DFT results

Task: estimate the PBE result for LuY(10-10) surface in #166 (7.0 Å thick).
Answer: calculated band gap E_g 0.00 eV

Task: estimate the PBEsol result for InAl2P2As(010) surface in #44 (12.0 Å thick).
Answer: EA 4.49 eV